DFT results

formula & space group & system & method & remark & surface formation energy [J m-2] & measured \\
\hline
hexagonal close-packed metallic lead & - & (202̄1) surface plane & r2SCAN & perhaps lowered by a distortion & 0.31 & Pb (Fm-3m): mean surface energy 0.62 J/m² (high temperature, printed temperature unit doubtful) \\
NiPtGe & P6̄2m & (112̄1) surface plane, nonmagnetic calculation & r2SCAN & - & 1.34 & - \\
SrRh₂Ge₂ & I4/mmm & (001) surface plane, a different cut & PBE & - & 0.90 & - \\
SrAl₂Ge₂ & P3̄m1 & (011̄1) surface plane & r2SCAN+rVV10 & - & 0.71 & - \\
CsTiPt₅Pb₂ & P4/mmm & (001) surface plane, a different cut & r2SCAN+rVV10 & - & 0.67 & - \\
LaPd2Ga & Pnma & (001) surface & r2SCAN & - & 1.15 & - \\
TbBe₂Si₂ & I4/mmm & (112) surface plane & r2SCAN & - & 0.83 & - \\
LiRu₂Al₃ & Cmmm & (110) surface plane, a different cut & r2SCAN+rVV10 & - & 1.84 & - \\
PON & P32 & (10-10) surface & r2SCAN & - & 1.37 & - \\
ZrGaSb & P4/nmm & (001) surface plane & r2SCAN & - & 0.51 & - \\
LaThTc₃Os & P3̄m1 & (0001) surface plane & PBE & - & 1.32 & - \\
W12ZnC11 & P-6m2 & (0001) surface & r2SCAN & - & 1.94 & - \\
BaPd₂As₂ & P4/mmm & (113) surface plane & r2SCAN & - & 0.71 & - \\
ThRu₂B₂ & Fddd & (101) surface plane & r2SCAN & - & 2.11 & - \\
ThIr₂B₂ & Fddd & (111) surface plane & PBE & - & 1.63 & - \\
Th2Ge & I4/mcm & (211) surface & r2SCAN & - & 1.33 & - \\
WP2 & Cmc21 & (021) surface & r2SCAN+rVV10 & - & 1.92 & - \\
InSnAsO₆ & P312 & (101̄2) surface plane & r2SCAN+rVV10 & may be polar & 1.32 & - \\
Li₃Pd & Fm3̄m & (110) surface plane & r2SCAN & - & 0.70 & - \\
BaBe₂Se₃ & Cmcm & (221) surface plane & r2SCAN+rVV10 & - & 0.48 & - \\
CaCu₂Si₂ & I4/mmm & (103) surface plane & r2SCAN & - & 1.19 & - \\
TlHf₃S₆ & P6̄2m & (0001) surface plane, a different cut & r2SCAN & - & 0.15 & - \\
Ba₂Pd₂Sn & C2/c & (100) surface plane & r2SCAN & - & 0.50 & - \\
PtAg₂ & P3̄m1 & (101̄0) surface plane & r2SCAN & - & 1.27 & - \\